Computed values

Task: estimate the HSE06 on r²SCAN geometries result for a Zn atom (neighbours O at 1.83, 1.88 and 1.97 Å; nearest metal Zn at 2.80 Å; 2.24 Å from the defect) at interstitial H (charge +1; as a hydroxyl; nearest metals Zn at 2.2 Å, Ga at 2.4 Å, Zn at 2.6 Å, Zn at 2.7 Å and In at 2.7 Å) in InGaZnO4 quenched into the amorphous state at 270 K ps⁻¹ (remark: such values missed their lab check; a learned potential made the glass).
Answer: electric quadrupole interaction constant C_Q(⁶⁷Zn) 50.5 MHz and quadrupolar asymmetry 0.66